SrCu2S2(101) surface (space group No. 139), 10.7 Å slab | r2SCAN+D3(BJ)-ATM | computed smallest direct gap 1.029 eV